Ti<sub>3</sub>NbGa<sub>2</sub> (P4/mmm, #123)
functional: r2SCAN meta-GGA
magnetic moment per atom: 0.1 Bohr magnetons per atom

Ti<sub>2</sub>Cr<sub>3</sub>Co (R-3m, #166)
functional: r2SCAN meta-GGA
magnetic moment per atom: 0.3 Bohr magnetons per atom